We ran scattering in proportion to the density of states in r2SCAN with spin-orbit coupling on zinc tin antimonide (space group R3m, #160) (temperature: 300) and found that its Seebeck coefficient α (no doping, 300 K, 1/τ ∝ DOS) is -26 uV/K.